Computed values

When HfSn<sub>3</sub>O<sub>8</sub> (010) [Cmmm] (3.4 Å film) is calculated with DFT-r2SCAN (remark: doubtful: it includes the strain energy of another functional's geometry), the surface energy per unit area is 2.01 J/m².
When the (001) surface of B20 NiSi [P213] (11.3 Å film) is calculated with PET-OMat-S (machine-learned potential), the surface energy per unit area is 0.83 J/m².
When NiCoSi<sub>4</sub> (11-20) [R-3m] (3.8 Å film) is calculated with DFT-PBE, the surface energy per unit area is 1.45 J/m².
We ran DFT-r2SCAN on WSiGe (010) [Pmmn] (12.1 Å film) and found that its surface energy per unit area is 2.08 J/m².